At the r2SCAN level, CdHg₅S₂Se₂Te₂ (#5) shows an energy of mixing from Cd3SSeTe and Hg3SSeTe in the Imm2 structure of -7.692 meV/atom.